First-principles data

PBE run on Pb2GeSi (C2/m) finished: D_calc = 7.342 g cm⁻³, nearest-neighbor distance averaged over all atoms = 2.641 Å, lattice parameter a = 12.87 Å, b-axis length = 3.595 Å, unit cell dimension c = 10.36 Å, β (conventional cell) = 103.6 deg